When IrPt$_{2}$Cu [Pmmm] is calculated with DFT-PBEsol, the lowest zone-centre optic mode frequency (negative when imaginary) is 98.16 cm-1.

When RbSrH₂F [P4/mmm, #123] (on the lattice of RbCaH2F) is calculated with hybrid DFT (HSE06), the lowest zone-centre optic mode frequency (negative when imaginary) is -155.4 cm-1.

We ran hybrid DFT (HSE06) on Sc$_{3}$GaAlN$_{5}$ [R3m] (under uniaxial strain of -3% in the [0001] direction) and found that its calculated E$_{g}$ (direct) is 3.755 eV.

We ran HISS+SOC on NbZn$_{2}$Al [P4/mmm] and found that its lowest zone-centre optic mode frequency (negative when imaginary) is 170.4 cm-1.

When Cu$_{2}$Ga$_{3}$ [P$\bar{3}$m1] (under uniaxial strain of +0.75% in the [0001] direction) is calculated with LDA (VWN), the calculated E$_{g}$ is 0.0 eV.

When SrMgPd$_{2}$Zn [I$\bar{4}$m2] is calculated with hybrid DFT (HSE06), the calculated E$_{g}$ is 0.0 eV.

When Li$_{2}$ZnThTe$_{4}$ [P2/m] is calculated with hybrid DFT (HSE06), the calculated E$_{g}$ is 1.1 eV.

When CaLa2Cu [P4/mmm] is calculated with DFT-PBEsol (remark: doubtful), the average v$_{F}$ is 2.301 10⁵ m/s.

When In$_{5}$N$_{2}$P$_{2}$As [R3m] (+1.6% (0001) biaxial strain) is calculated with DFT-PBEsol, the lowest zone-centre optic mode frequency (negative when imaginary) is 32.69 cm-1.

We ran TM on ZnBi2ZrO6 [R3] and found that its ΔH$_{f}$ is -2.0 eV atom⁻¹.

When LaSc3 [P-6m2] is calculated with SevenNet-l3i5 (machine-learned potential), the ΔH$_{f}$ is 0.1 eV atom⁻¹.

When LaLi$_{4}$Ag$_{2}$ [I4/mmm] is calculated with DFT-PBEsol (remark: without LO-TO splitting), the maximum zone-center phonon frequency (no LO-TO splitting) is 401 cm-1.